Formula, Symmetry, System, Method, Result
AlGa3N4, Amm2, -, DFT (LDA), formation energy -0.94 eV atom⁻¹
WMoSiGe3, Cm, "+1% uniaxial strain along [100], other dimensions held", DFT-HSE06, electronic density of states near the Fermi level (within about 0.2 eV) 0.082 states/eV per atom; strain energy 2.003 meV atom⁻¹; uniaxial normal stress (compression negative) 4.378 GPa
monoclinic Al₃GaN₃P, "Cm, no. 8", -1.5% equibiaxial strain in (010), DFT-HSE06, calculated electronic band gap 1.00 eV
tetragonal GaZn₂Ti₃, "P4/mmm, no. 123", -, DFT-PBEsol, calculated electronic band gap 0.00 eV